{"compound": "HF on Si-terminated Mo₃Si(110) with 17.7 F atoms per nm² preadsorbed", "system": "1.35 nm² cell", "method": "r2SCAN+rVV10//rev-vdW-DF2", "remark": "the same calculation in rev-vdW-DF2 missed its lab check on clean surfaces; the surface itself rearranges", "adsorption energy ΔE_ads (exothermic negative) [eV]": -0.22, "ΔΔE_ads vs. clean surface (positive = weaker binding) [eV]": 0.09}
{"compound": "Ru(CH3)Cp(CO)2 adsorbed on Ru(0001) precovered with 7.5 NH per nm²", "system": "1.59 nm² cell", "method": "rev-vdW-DF2", "remark": "this method missed its lab check on clean surfaces; the layer has a lower arrangement that the search missed", "adsorption energy ΔE_ads (exothermic negative) [eV]": -2.17}
{"compound": "SiH₃(NiPr₂)/GaN(0001) with NH₂ and NH₃ on the top-layer Ga atoms in a 3:1 ratio", "system": "coverage 0.95 per nm², intact", "method": "ωB97M-V//r2SCAN+rVV10", "remark": "not checked against measurements; the slab has an unscreened polarization field", "adsorbate binding energy E_b (more negative = stronger binding) [eV]": -0.61}
{"compound": "CH₂CHCH₂-precovered Ir(111) (2.9 CH₂CHCH₂ per nm²) with adsorbed CH₃", "system": "1.03 nm² cell", "method": "r2SCAN+rVV10//rev-vdW-DF2", "remark": "the same calculation in rev-vdW-DF2 missed its lab check on clean surfaces", "adsorption energy ΔE_ads (exothermic negative) [eV]": -2.01, "ΔΔE_ads vs. clean surface (positive = weaker binding) [eV]": 0.15}
{"compound": "atomic I on tetragonal-phase WSi₂(112), Si termination, precovered by 5.6 I per nm²", "system": "1.24 nm² cell", "method": "r2SCAN+rVV10//rev-vdW-DF2", "remark": "the same calculation in rev-vdW-DF2 missed its lab check on clean surfaces; the surface itself rearranges; the layer rearranges into a higher form than its reference, and a lower one may exist; the layer has a lower arrangement that the search missed; may include a further rebuilding of the surface", "adsorption energy ΔE_ads (exothermic negative) [eV]": -1.72, "ΔΔE_ads vs. clean surface (positive = weaker binding) [eV]": 1.12}
{"compound": "SiH₄ adsorbed on Si-terminated IrSi(011) (axes b < a < c) carrying 5.7 preadsorbed F per nm²", "system": "1.57 nm² cell", "method": "RPBE//rev-vdW-DF2", "remark": "the same calculation in rev-vdW-DF2 missed its lab check on clean surfaces; the surface itself rearranges; an adsorbed state may be short-lived; it may split as it lands; the layer has a lower arrangement that the search missed", "adsorption energy ΔE_ads (exothermic negative) [eV]": 0.07}
{"compound": "Ti(NMe₂)₄ on bare Pt(111)", "system": "coverage 0.94 per nm², intact", "method": "vdW-DF2", "remark": "the same calculation in r2SCAN+rVV10 missed its lab check", "adsorbate binding energy E_b (more negative = stronger binding) [eV]": -1.74}
{"compound": "InMe3 adsorbed on bare anatase TiO2(001)", "system": "coverage 0.78 per nm², intact", "method": "RPBE-D3//r2SCAN+rVV10", "remark": "not checked against measurements; partly dissociated, with a bond stretched by over 18%; the real surface's reconstruction is left out; the surface is metastable, as it has a lower form; at best metastable, as a reacted form is lower in r2SCAN+rVV10; a bond of the surface opens", "adsorbate binding energy E_b (more negative = stronger binding) [eV]": -1.57}
{"compound": "Mo(C₆H₆)₂/β-Mo₂N(001) (mixed Mo/N termination)", "method": "RPBE//rev-vdW-DF2", "remark": "the same calculation in rev-vdW-DF2 missed its lab check; an adsorbed state has a lower form, perhaps behind a barrier", "adsorption energy ΔE_ads (exothermic negative) [eV]": 0.29}
{"compound": "Ge(100)-(2×1) with one SH and one H on each dimer (SH all on the same side of the row) and adsorbed HBr", "system": "coverage 0.78 per nm², intact", "method": "HSE06-D3//r2SCAN+rVV10", "remark": "not checked against measurements", "adsorbate binding energy E_b (more negative = stronger binding) [eV]": -0.39}
{"compound": "Co(tmeda)Cl2 adsorbed on Co/Si-terminated CoSi(100) precovered with 3.8 I per nm²", "system": "1.56 nm² cell, tmeda: tetramethylethylenediamine", "method": "RPBE//rev-vdW-DF2", "remark": "the same calculation in rev-vdW-DF2 missed its lab check on clean surfaces; the search may have missed a lower arrangement of the layer", "adsorption energy ΔE_ads (exothermic negative) [eV]": -0.03}
{"compound": "MoF₆/GaAs(110) adsorption system with a bare substrate", "system": "coverage 0.74 per nm², intact", "method": "HSE06-D3//r2SCAN+rVV10", "remark": "the same calculation in r2SCAN+rVV10 missed its lab check", "adsorbate binding energy E_b (more negative = stronger binding) [eV]": -0.85}